{"formula": "LaCuIn4", "sg": "Cmcm", "xc": "r2SCAN", "unscreened free-electron (Drude) plasma energy [eV]": 4.16, "lowest principal unscreened plasma frequency [eV]": 3.68, "lowest plasmon energy [eV]": 11.90, "plasmonic quality factor −ε_1/ε_2 at 633 nm": 0.51, "fraction of incident sunlight absorbed by an opaque specimen [%]": 31, "luminous transmittance T_lum for a 10 nm thin film [%]": 20}
{"formula": "Pd3Au2Sn2", "sg": "C2/m", "xc": "r2SCAN", "unscreened free-electron (Drude) plasma energy [eV]": 6.00, "lowest principal unscreened plasma frequency [eV]": 4.84, "plasmonic quality factor −ε_1/ε_2 at 633 nm": 0.48, "fraction of incident sunlight absorbed by an opaque specimen [%]": 33, "luminous transmittance T_lum for a 10 nm thin film [%]": 29, "bandwidth of hyperbolic dispersion [eV]": 0.00}
{"formula": "SrZnSi", "sg": "C2/m", "xc": "r2SCAN", "unscreened free-electron (Drude) plasma energy [eV]": 2.12, "lowest principal unscreened plasma frequency [eV]": 1.85, "lowest plasmon energy [eV]": 12.70, "fraction of incident sunlight absorbed by an opaque specimen [%]": 50, "luminous transmittance T_lum for a 10 nm thin film [%]": 20, "bandwidth of hyperbolic dispersion [eV]": 0.00}
{"formula": "Mn4GaAlC2", "sg": "P-6m2", "xc": "r2SCAN", "unscreened free-electron (Drude) plasma energy [eV]": 2.63, "lowest principal unscreened plasma frequency [eV]": 2.02, "lowest plasmon energy [eV]": 13.37, "fraction of incident sunlight absorbed by an opaque specimen [%]": 47, "luminous transmittance T_lum for a 10 nm thin film [%]": 19, "bandwidth of hyperbolic dispersion [eV]": 0.00}
{"formula": "VCoNiZn", "sg": "F-43m", "xc": "r2SCAN", "unscreened free-electron (Drude) plasma energy [eV]": 2.57, "lowest plasmon energy [eV]": 15.79, "fraction of incident sunlight absorbed by an opaque specimen [%]": 42, "luminous transmittance T_lum for a 10 nm thin film [%]": 13, "average imaginary part of the interband relative permittivity (800–2500 nm)": 27}
{"formula": "Pd4Cu5Al", "sg": "P-1", "xc": "r2SCAN", "unscreened free-electron (Drude) plasma energy [eV]": 6.03, "lowest principal unscreened plasma frequency [eV]": 5.28, "plasmonic quality factor −ε_1/ε_2 at 633 nm": 0.54, "fraction of incident sunlight absorbed by an opaque specimen [%]": 33, "luminous transmittance T_lum for a 10 nm thin film [%]": 26, "bandwidth of hyperbolic dispersion [eV]": 0.00}
{"formula": "Mg5Zr", "sg": "C2/m", "xc": "r2SCAN", "unscreened free-electron (Drude) plasma energy [eV]": 4.23, "lowest principal unscreened plasma frequency [eV]": 3.44, "lowest plasmon energy [eV]": 12.39, "plasmonic quality factor −ε_1/ε_2 at 633 nm": 0.45, "fraction of incident sunlight absorbed by an opaque specimen [%]": 31, "luminous transmittance T_lum for a 10 nm thin film [%]": 18}
{"formula": "La2Rh3IrGe4", "sg": "P-4m2", "xc": "r2SCAN", "unscreened free-electron (Drude) plasma energy [eV]": 3.98, "lowest principal unscreened plasma frequency [eV]": 2.37, "lowest plasmon energy [eV]": 15.22, "plasmonic quality factor −ε_1/ε_2 at 633 nm": 0.08, "fraction of incident sunlight absorbed by an opaque specimen [%]": 44, "luminous transmittance T_lum for a 10 nm thin film [%]": 33}
{"formula": "Sr3Ta4O12", "sg": "Im-3", "xc": "r2SCAN", "unscreened free-electron (Drude) plasma energy [eV]": 3.79, "lowest plasmon energy [eV]": 1.97, "width of the transparency window above the plasmon [eV]": 2.91, "average imaginary part of the interband relative permittivity (800–2500 nm)": 1.1}
{"formula": "SmAuIn", "sg": "P-62m", "xc": "r2SCAN", "unscreened free-electron (Drude) plasma energy [eV]": 3.31, "lowest principal unscreened plasma frequency [eV]": 2.10, "lowest plasmon energy [eV]": 12.52, "fraction of incident sunlight absorbed by an opaque specimen [%]": 43, "luminous transmittance T_lum for a 10 nm thin film [%]": 24, "bandwidth of hyperbolic dispersion [eV]": 0.20}
{"formula": "Zr3Ni4Si4", "sg": "Immm", "xc": "r2SCAN", "unscreened free-electron (Drude) plasma energy [eV]": 1.85, "lowest principal unscreened plasma frequency [eV]": 1.17, "lowest plasmon energy [eV]": 19.18, "fraction of incident sunlight absorbed by an opaque specimen [%]": 47, "luminous transmittance T_lum for a 10 nm thin film [%]": 24, "bandwidth of hyperbolic dispersion [eV]": 0.00}
{"formula": "Rb2CdNpO6", "sg": "Fm-3m", "xc": "r2SCAN", "unscreened free-electron (Drude) plasma energy [eV]": 1.86, "lowest plasmon energy [eV]": 1.10, "width of the transparency window above the plasmon [eV]": 1.21, "fraction of incident sunlight absorbed by an opaque specimen [%]": 78, "luminous transmittance T_lum for a 10 nm thin film [%]": 84, "average imaginary part of the interband relative permittivity (800–2500 nm)": 2.5}